First-principles data

* Ag2 Cd1 Se2 Sn1 Te2 (C2, monoclinic): DFT-HSE06 me* 0.08 m₀
* Fe2 Si3 Ti1 (Cmmm, orthorhombic): DFT-HSE06 average DOS within approximately ±0.2 eV of the Fermi level 0.389 states/eV per atom
* Co2Si (Fm-3m): HSEsol magnetic moment per atom 0.20 μ_B/atom
* F6 Nb1 V1 (I4/mmm, tetragonal), +1% equibiaxial strain in (110): DFT-HSE06 magnetic moment per atom 0.00 μ_B/atom
* KHS (Pmc21): DD-r²SCANH calculated direct gap Eg,dir 6.229 eV
* B2 Ni5 (Cmmm, orthorhombic): PBEsol+DMFT calculated VBM–CBM gap 0.00 eV
* CuAg (P21/m): DFT-PBEsol average distance from the Cu site to its 12 nearest neighbors 2.705 Å
* Fe3 In4 Mn1 (P4/mmm, tetragonal): r²SCAN+rVV10 (remark: doubtful: it relaxed to a cell whose proportions differ from the given one's by over 8%) V/N 17.0 Å³ per atom
* Au1 In1 Sb4 Sn4 (P2, monoclinic), -0.5% axial strain in the [001] direction: DFT-PBEsol (remark: doubtful) average DOS within approximately ±0.2 eV of the Fermi level 0.492 states/eV per atom
* SrCdCu4O6 (Pmm2): PBEsol+DMFT maximum long-time d-shell magnetic moment in the paramagnetic phase 0.819 Bohr magnetons, largest unscreened (instantaneous) d-shell local moment 0.929 Bohr magnetons
* 2H-NbS2 (P63/mmc): DFT-r2SCAN (remark: doubtful: it includes the strain energy of another functional's geometry) formation energy from the elements -1.21 eV atom⁻¹; vs measured: NbS2 (phase not stated): formation enthalpy -356 kJ/mol (298.15 K)
* Sn1 Ti3 (Pm-3m, cubic): OFR2 V/N 17.6 Å³ per atom